Simulation summary

lutetium-doped wurtzite AlN (8.33% of cation sites) ((0001) film, -2% epitaxial strain, one Al$_{44}$Lu$_{4}$N$_{48}$ SQS supercell) was studied in LDA (remark: not checked against measurements), where its piezoelectrically stiffened longitudinal sound velocity along the c axis equals 9.59 km s⁻¹.
the reaction Mo(C6H6)2* → Mo(cyclo[CCHCHCHCHCH])(C6H6)* + H* on Mo(110) was studied in rev-vdW-DF2, where its r(C···H) of the scissile bond in the transition structure equals 1.67 Å, its rigid-slab imaginary frequency at the first-order saddle point, given as a positive number equals 1028 cm-1, its net atomic Bader charges summed over the adsorbate in the transition state equals -0.85 e and its ZPE correction to the forward barrier equals -0.17 eV.
Tricarbonyl(1,3-cyclohexadiene)ruthenium adsorbed on a full inhibitor layer of acetic acid (bound by AcOH → C2H3O2* + ½ H2; 5.6 per nm²), less one molecule per cell, on bare TiN(100) (1.78 nm² cell, gas at 10 Pa) was studied in transition-state theory on rev-vdW-DF2//r2SCAN+rVV10 (remark: not checked against measurements; with estimated vibrations), where its log10 of the equilibrium fractional coverage of the molecular (non-dissociated) precursor state at 250 °C, ignoring its reactions equals -5.7.
Within harmonic transition-state theory on r2SCAN+rVV10//rev-vdW-DF2, cleavage of CO$_{2}$* into CO* and O* on Ru(0001) with 5.9 CO per nm² preadsorbed (lateral cell area: 1.02 nm²) (remark: the same calculation in rev-vdW-DF2 missed its lab check on clean surfaces' barriers) is found to have a decadic logarithm of the forward rate coefficient in s⁻¹ at 200 °C of 9.1, a decadic logarithm of the forward rate coefficient in s⁻¹ at 300 °C of 9.9, a decadic logarithm of the forward rate coefficient in s⁻¹ at 400 °C of 10.4 and a log10 of the reverse rate coefficient in s⁻¹ per surface site at 300 °C, for unit coverages of the reacting species of -1.7.